Calculated properties

At the harmonic transition-state theory on optB88-vdW//rev-vdW-DF2 level, the elementary step H2* → 2H* on Mo(110) with a H precoverage of 8.0 × 10¹⁴ atoms/cm² (in-plane cell area 1.12 nm²) (remark: the same calculation in rev-vdW-DF2 missed its lab check on clean surfaces' barriers) shows a log10 of the reverse rate coefficient in s⁻¹ per surface site at 300 °C, for unit coverages of the reacting species of 5.2 and a common logarithm of the reaction probability per surface collision from the gas phase at 300 °C, layer blocking not included of -0.2.
According to harmonic transition-state theory on RPBE//rev-vdW-DF2, the reaction Ru(C6H6)(chd)* → Ru(C6H6)* + chd* on Ru(0001) (chd: 1,3-cyclohexadiene) (remark: the path may rise further; only an estimate, as no saddle converged) has a log10 of the reverse rate coefficient in s⁻¹ per surface site at 300 °C, for unit coverages of the reacting species of -16.2 and a log10 of the reaction probability per gas-surface collision at 300 °C of -20.1.